First-principles data

| compound | space group | case | method | remark | formation energy [eV] |
|---|---|---|---|---|---|
| VHf₂S₄Te₂ | - | point defect Va_S⁰ (next to 1 Hf and 2 V) in a sheet, 27-site supercell, all Δμ = 0 relative to the elemental phases | SevenNet-l3i5 (machine-learned potential) | - | 1.52 |
| SnIn₄Mg₇ | No. 164 | point defect v_In⁰ (site 1 of 2), 48-site supercell, all Δμ = 0 relative to the elemental phases | PET-OMat-S (machine-learned potential) | - | 0.81 |
| AuI (gold(I) iodide) | No. 12 | point defect v_Au⁰ (site 1 of 2), supercell of 32 atoms, under iodine-rich conditions | rev-vdW-DF2 | doubtful: it includes the strain energy of another functional's geometry | -0.33 |
| Mg2Co3Ga | R-3m | neutral Co vacancy, 24-atom cell, from the pure elements | PET-OMat-S (machine-learned potential) | - | 1.09 |
| Mn6B2Si | Immm | neutral Si vacancy (10-fold site), 36-atom cell, from the pure elements | r²SCAN+rVV10 | doubtful: the cells may be in different spin or electronic states, so their differences needn't come from the stated change | -2.74 |
| Hf₂GeSb | No. 160 | point defect v_Ge⁰, 28-site supercell, all Δμ = 0 relative to the elemental phases | PET-OMat-S (machine-learned potential) | - | 2.92 |
| YPtPdIn | P-3m1 | neutral Y-on-In antisite (next to 6 Pd), 32-atom cell, from the pure elements | r2SCAN | - | 0.05 |
| Al₃GaIn₂As₆ | No. 156 | point defect v_Al⁰ (site 1 of 3), 36-site supercell, all Δμ = 0 relative to the elemental phases | PBEsol | doubtful | 2.73 |